DFT results

PtPdSe4 in C2/m, sheet, 1 layer; DFT (LDA); energy of cleavage: 0.6 J/m2